Simulation summary

compound, theory, adatom energy at the step bottom relative to the terrace [eV]
isolated Zn adatom on Au(111) at an A step (square microfacet), r2SCAN+rVV10, -0.768